First-principles data

compound & symmetry & system & functional & remark & density of electronic states g(E) within roughly 0.4 eV on either side of the Fermi level [states/eV per atom] \\
\hline
intermetallic BaNi$_3$ & P6$_3$/mmc & yttrium-on-barium substitution, on 1 of 8 sublattice sites & HSE06 & - & 0.540 \\
zirconium cobalt silicide (ZrCoSi$_2$) & Immm & - & PBEsol & doubtful: it relaxed to a cell whose proportions differ from the given one's by over 8% & 0.380 \\